Simulation summary

GaInO3 [R32], +1.5% uniaxial strain along [0001] by GGA-PBEsol (remark: doubtful) => harmonic average of the effective mass of holes over crystal directions 2.350 m₀